Computed values

[DFT-HSE06] MnWO4 (Cmcm, #63), point defect O_i^{0}, 36-atom cell (remark: not the ground state; doubtful: the result may have an error that comes from the set-up or the analysis): largest shift of a host atom = 2.391 Å
[DFT-r2SCAN] ScGe (Pnma, #62), point defect Ge_i^{0}, 32-atom cell: largest shift of a host atom = 0.501 Å